Calculated properties

gaseous TeH(OtBu), name: (tert-butoxo)hydridotellurium; ωB97X-D3(BJ); stockholder (Hirshfeld) charge on Te 0.16 e; q$_{Hirshfeld}$(terminal H on central Te) -0.01 e; q$_{Hirshfeld}$(OtBu) -0.15 e